Calculated properties

Q: What does r2SCAN+rVV10 give for gallium-doped Hf₀.₅Zr₀.₅O₂, antipolar orthorhombic phase (Pbca), 6.25% of cation sites doped, 1.56% of oxygen sites vacant as compensation (Hf₁₅Zr₁₅Ga₂O₆₃ SQS supercell, one configuration, matched to the polar phase's (001) plane at 0% biaxial strain, own lowest-energy orientation) (remark: not checked against measurements)?
A: The energy relative to the polar Pca21 film is -2.1 meV per formula unit.

Task: estimate the LDA result for P42/nmc tetragonal ZrO₂ containing 6.25% titanium on the metal sites (Zr₃₀Ti₂O₆₄ SQS supercell, one configuration, matched to the polar phase's (111) plane at -2% biaxial strain, own lowest-energy orientation) (remark: the same calculation in r2SCAN+rVV10 missed its lab check).
Answer: energy relative to the polar Pca21 film -13.4 meV per formula unit

Task: estimate the r2SCAN+rVV10 result for Y-substituted m-phase Hf₀.₅Zr₀.₅O₂ (P21/c) with an Y cation fraction of 6.25% and a compensating O-vacancy fraction of 1.56% (Hf₁₅Zr₁₅Y₂O₆₃ SQS supercell, one configuration, matched to the polar phase's (001) plane at +2% biaxial strain, own lowest-energy orientation) (remark: not checked against measurements).
Answer: energy relative to the polar Pca21 film -60.3 meV per formula unit

Task: estimate the LDA result for monoclinic Hf₀.₅Zr₀.₅O₂ (P21/c) (Hf₁₆Zr₁₆O₆₄ SQS supercell, one configuration, matched to the polar phase's (111) plane at 0% biaxial strain, own lowest-energy orientation) (remark: not checked against measurements; the monoclinic phase is strongly distorted).
Answer: energy relative to the polar Pca21 film 59.2 meV per formula unit

Task: estimate the r²SCAN result for HfO₂ (Pbcn, SG 60) with strontium at 3.12% of cation sites, charge neutrality being kept by oxygen vacancies at 1.56% of oxygen sites (Hf₃₁SrO₆₃ SQS supercell, one configuration, matched to the polar phase's (001) plane at -2% biaxial strain, own lowest-energy orientation) (remark: not checked against measurements).
Answer: energy relative to the polar Pca21 film 5.8 meV per formula unit

Task: estimate the HSE06 on r2SCAN+rVV10 geometries result for monoclinic HfO₂ (P21/c) (pinned to the (001) surface mesh of the polar phase at -1% biaxial strain, own lowest-energy film orientation) (remark: not checked against measurements).
Answer: energy relative to the polar Pca21 film -56.5 meV per formula unit

Q: What does PBEsol give for Ca-substituted m-phase Hf₀.₅Zr₀.₅O₂ (P21/c) with a Ca cation fraction of 3.12% and a compensating O-vacancy fraction of 1.56% (Zr₁₆Hf₁₅CaO₆₃ SQS supercell, one configuration, matched to the polar phase's (111) plane at +1% biaxial strain, own lowest-energy orientation) (remark: not checked against measurements)?
A: The energy relative to the polar Pca21 film is 21.8 meV per formula unit.

Task: estimate the HSE06 on r2SCAN+rVV10 geometries result for ZrO₂:Sr (Pca2₁, 3.12% cation-site substitution, 1.56% of O sites vacant for charge balance) (Zr₃₁SrO₆₃ SQS supercell, one configuration, matched to the polar phase's (111) plane at -3% biaxial strain, own lowest-energy orientation) (remark: not checked against measurements).
Answer: energy relative to the polar Pca21 film -0.4 meV per formula unit